zinc-blende MgTe(110) surface, 20.7 Å film / DFT-LDA / conduction band minimum below the vacuum level 3.75 eV
monoclinic KO3Cl (space group P21/m), (010) surface, 8.4 Å film / DFT-LDA / conduction band minimum below the vacuum level 2.09 eV